DFT results

r²SCAN+U run on strontium vanadium oxide (SrV6O11) [Cc] finished: Curie Weiss temperature = 70 K